First-principles data

Task: estimate the r²SCAN result for a Br_Te center (site 1 of 2) in La8PtAs3Te4 (space group R-3m) (substituted fraction x = 1/8).
Answer: substitutional energy 0.19 eV

Task: estimate the r²SCAN result for Yb2O2S (space group P-3m1).
Answer: median energy of optical excitations 8.215 eV

Q: What does PBEsol give for a (010)-cut slab of TiPd (thickness: approx. 11 Å, indexing: ordered cell, substitution: Ni for outermost Pd)?
A: The mean NN distance is 2.539 Å, the thickness t measured between outermost atomic centres is 8.835 Å and the substituent–host nearest-neighbor distance in the film is 2.389 Å.

Q: What does HSE06 give for Sb substituting for Te (site 1 of 4) in MgCd7Te8 (space group Fmm2) (1 in 24)?
A: The calculated largest spacing between adjacent energy levels near the Fermi level is 1.494 eV and the calculated E_LUMO − E_HOMO is 0.000 eV.

Q: What does r²SCAN give for the (10-10) surface of TiAl2 (space group P63/mmc) (8.8 Å thick layer)?
A: The N(E) within ~0.2 eV of E_F is 0.624 states/eV per atom.

Task: estimate the HISS result for the (110) surface of CoPd4Al5 (space group P4/mmm) (4.2 Å thick layer).
Answer: total magnetic moment per atom 0.17 μ_B/atom

Q: What does r²SCAN give for Ga2Al2AsSb3 (space group Cm)?
A: The cell length a is 7.408 Å, the lattice parameter b is 4.278 Å and the c lattice constant is 28.02 Å.

Task: estimate the PBEsol result for a Ga_As center in HfRhAs (space group Pnma) (substituted fraction x = 1/8).
Answer: N(E) within ~0.4 eV of E_F 0.420 states/eV per atom

Q: What does HSE06 give for the (010) surface of Mg5VO6 (space group C2/m) (9.0 Å thick layer) (remark: doubtful: the k-mesh, or the interpolation on it, may be too coarse)?
A: The workfunction is 2.93 eV.

Q: What does rSCAN give for IrRh2Pt12 (space group I4/m)?
A: The calculated energy gap is 0.00 eV.

Q: What does PBEsol give for a neutral N vacancy (4-fold site) in ZrGeSiN4 (space group I212121) (28-atom cell)?
A: The calculated E_LUMO − E_HOMO is 0.000 eV.

Q: What does PET-OMat-S (machine-learned potential) give for a S_i^{0} center in Cu3PS4 (space group P-43m) (relative to the pure elements, supercell of 32 atoms)?
A: The formation enthalpy is 1.91 eV.

Task: estimate the r²SCAN result for the (001) surface of NaFeGe2O6 pyroxene (5.3 Å thick layer) (remark: not the ground state).
Answer: E_surf 1.23 J/m²

Q: What does PBEsol give for a neutral Zn vacancy (site 2 of 7) in MgZn7S7Se (space group P3m1) (48-atom cell) (remark: doubtful: the moment doesn't fit the electron count, so bands are partly filled on this k-mesh)?
A: The total magnetic moment per cell is 0.620 Bohr magnetons and the maximum spin magnetic moment on a single atom is 0.096 Bohr magnetons.

Q: What does HSE06 give for Pd4Al7Co (space group Immm) (dopants close together)?
A: The N(E) within ~0.4 eV of E_F is 0.333 states/eV per atom, the spin polarization near the Fermi level is -1.33 %, the total magnetic moment per cell is 4.092 Bohr magnetons and the maximum spin magnetic moment on a single atom is 2.096 Bohr magnetons.

Q: What does r²SCAN give for Cs2RbKCd4Sb4 (space group C2/m) (remark: doubtful: it includes the strain energy of another functional's geometry)?
A: The formation energy from the elements is -0.52 eV atom⁻¹.

Task: estimate the PET-OMat-S (machine-learned potential) result for the (11-20) surface of NbCuSe2 (space group P63mc) (5.3 Å thick layer).
Answer: E_surf 0.64 J/m²

Q: What does HSE12s give for a Nb_W center (next to 8 W) in Ta4W5 (space group I4/mmm) (substituted fraction x = 1/15)?
A: The N(E) within ~0.4 eV of E_F is 0.642 states/eV per atom.

Q: What does r2SCAN+rVV10 give for the (100) surface of Mg2Sn2GeO8 (space group C2/m) (15.0 Å thick layer)?
A: The electron affinity χ is 3.26 eV.

Q: What does r²SCAN give for the (110) surface of Pd4AuZn5 (space group P4/mmm) (6.1 Å thick layer)?
A: The calculated energy gap is 0.00 eV.

Q: What does r²SCAN give for CaYZn10 (space group Pmmm)?
A: The N(E) within ~0.4 eV of E_F is 0.297 states/eV per atom.

Task: estimate the r²SCAN result for a neutral C vacancy (next to 6 V) in VTiCN (space group R3m) (32-atom cell).
Answer: N(E) within ~0.4 eV of E_F 0.440 states/eV per atom

Task: estimate the MS-PBEl result for a Va_N^{0} center (next to 4 Mo and 2 Ti) in Ti2Mo2N3 (space group I4/mmm) (relative to the pure elements, supercell of 35 atoms) (remark: doubtful: it includes the strain energy of another functional's geometry).
Answer: formation enthalpy 1.90 eV

Task: estimate the LDA result for the (100) surface of Zr2TiSi2 (space group P4/mbm) (3.4 Å film).
Answer: workfunction 3.86 eV

Task: estimate the SCAN result for Cd4S3Te (space group Cm).
Answer: onset of the high-absorption region (α ≥ 10/μm) 2.806 eV, R at 589 nm 21.50 %, 589 nm refractive index 2.705, k at 589 nm 0.234, 193 nm refractive index 1.650 and k at 193 nm 1.786

Q: What does mBEEF give for RuPtGa2 (space group P4/mmm)?
A: The N(E) within ~0.4 eV of E_F is 0.272 states/eV per atom.

Task: estimate the PBEsol result for Lu2W3O12 (space group C2/c).
Answer: formation energy from the elements -2.66 eV atom⁻¹

Q: What does vdW-DF2 give for the (110) surface of YHfIr2 (space group P4/mmm) (6.8 Å thick layer)?
A: The calculated energy gap is 0.00 eV.

Q: What does HSE06 give for BaAg2SnSe2STe (space group P1)?
A: The calculated energy gap is 1.08 eV.

Task: estimate the PBEsol result for Ti2RhS4 (space group C2/m).
Answer: bulk modulus K 115 GPa

Q: What does r²SCAN give for SrCa5HfO8 (space group Immm)?
A: The bulk modulus K is 107 GPa.

Q: What does rMS-RPBEl give for K2Na2ThO4 (space group C2/m)?
A: The calculated E_g^dir is 2.556 eV.